Simulation summary

Co7Al [Fm-3m]
functional: PBEsol
E_form: -0.1 eV/atom

Pd2NiSi2 [P3m1]
functional: r²SCAN
remark: doubtful: it includes the strain energy of another functional's geometry
E_form: -0.1 eV/atom

Y4SiPTeSe [Imma], C2/m order with 100% unlike pairs
functional: LDA
remark: doubtful: it includes the strain energy of another functional's geometry
E_form: -1.4 eV/atom

Ti3Sn2S3Se7 [P3m1]
functional: r²SCAN+rVV10
E_form: -1.0 eV/atom

Sr2LiCuP2 [Pmm2]
functional: HSE06
E_form: -0.9 eV/atom

Si5S6 [C2/m]
functional: r²SCAN-L
remark: doubtful: it includes the strain energy of another functional's geometry
E_form: -0.1 eV/atom

TiNbRh6In4 [Cmmm]
functional: r²SCAN
E_form: -0.6 eV/atom

La2CoRu2Ni [C2/m]
functional: PBEsol
E_form: -0.2 eV/atom